Calculated properties

Zr₄Y₃ (space group P6₃/m, hexagonal) was studied in r²SCAN, where its density of states at the Fermi energy equals 1.42 per eV per atom.
Within r²SCAN, Rh₂Mg₂Sc (space group Cmmm, orthorhombic) is found to have a density of states at the Fermi energy of 0.31 per eV per atom.
Within r²SCAN, ordered BaSn₁.₅Ge₀.₅ (space group Pmm2, orthorhombic) is found to have a density of states at the Fermi energy of 0.44 per eV per atom.
Sn₃Pd₂RhSc₃ (space group P6̄2m, hexagonal) was studied in r²SCAN, where its density of states at the Fermi energy equals 0.29 per eV per atom.
Sr2MgPt4In3 (space group P-4m2) was studied in r²SCAN, where its density of states at the Fermi energy equals 0.45 per eV per atom.
Within r²SCAN, Bi₄AgPd₁₅ (space group P4/mmm, tetragonal) is found to have a density of states at the Fermi energy of 0.31 per eV per atom.
TiFeSr₂O₆ (space group Fm3̄m, cubic) was studied in r2SCAN+U, where its density of states at the Fermi energy equals 0.13 per eV per atom.
Pd₄Sr₃Si₄ (space group Immm, orthorhombic) was studied in r²SCAN, where its density of states at the Fermi energy equals 0.44 per eV per atom.
AlZn₂SrGe (space group I4mm, tetragonal) was studied in r²SCAN, where its density of states at the Fermi energy equals 0.23 per eV per atom.
Sn₆AuAg (space group R3̄, rhombohedral) was studied in r²SCAN, where its density of states at the Fermi energy equals 0.44 per eV per atom.
ordered Hf₂.₅Zr₀.₅C₂ (space group C2/m, monoclinic) was studied in r²SCAN, where its density of states at the Fermi energy equals 0.58 per eV per atom.
BaMgRhIn3 (space group Pmma) was studied in r²SCAN, where its density of states at the Fermi energy equals 0.58 per eV per atom.
AlIn₂Ba (space group Cmcm, orthorhombic) was studied in r²SCAN, where its density of states at the Fermi energy equals 0.32 per eV per atom.
Within r²SCAN, ZnAuPtBa₂ (space group P2₁/m, monoclinic) is found to have a density of states at the Fermi energy of 0.63 per eV per atom.
Within r²SCAN, YSc6Zr2 (space group P-6m2) is found to have a density of states at the Fermi energy of 0.86 per eV per atom.
Sc2W4Al3C3 (space group C2/c) was studied in r²SCAN, where its density of states at the Fermi energy equals 0.52 per eV per atom.
Within r²SCAN, TiNbAu4 (space group P4/mmm) is found to have a density of states at the Fermi energy of 0.68 per eV per atom.
Ni₄Zr₂HfAs₄ (space group Pm, monoclinic) was studied in r²SCAN, where its density of states at the Fermi energy equals 0.18 per eV per atom.
Cu₂TaHfSi₄ (space group P4mm, tetragonal) was studied in r²SCAN, where its density of states at the Fermi energy equals 0.15 per eV per atom.
Within r²SCAN, Ir₃La₂Si (space group R3̄m, rhombohedral) is found to have a density of states at the Fermi energy of 0.54 per eV per atom.
Within r²SCAN, Sn₂PdSr₂ (space group C2/m, monoclinic) is found to have a density of states at the Fermi energy of 0.48 per eV per atom.
Within r²SCAN, Rh₃Mg₂As (space group R3̄m, rhombohedral) is found to have a density of states at the Fermi energy of 0.56 per eV per atom.
Within r²SCAN, Ni₂Sc₃Y (space group Pmc2₁, orthorhombic) is found to have a density of states at the Fermi energy of 0.89 per eV per atom.
Within r²SCAN, GeV₄Se₈ (space group Imm2, orthorhombic) is found to have a density of states at the Fermi energy of 0.39 per eV per atom.